Computed values

Q: What does MACE-MPA-0 (machine-learned potential) give for tin-site yttrium in 4H-tin disulfide (#186) (1 in 8) (remark: doubtful: it includes the strain energy of another functional's geometry)?
A: The substitution energy E_sub is -2.67 eV.

Q: What does r²SCAN+D3(BJ)-ATM give for selenium-site antimony in monoclinic Rb2Cd2OSe2 (#12) (1 in 8) (remark: doubtful: it includes the strain energy of another functional's geometry)?
A: The substitution energy E_sub is 2.66 eV.